GGA-PBEsol gives the (11-20) surface of CdGeO3 (R-3c) (7.9 Å film) a surface energy per unit area of 0.91 J/m^2. PET-OMat-S (machine-learned potential) gives the (112̄0) surface plane of trigonal strontium digermanide (12.5 Å thick film) a surface energy per unit area of 0.64 J/m^2.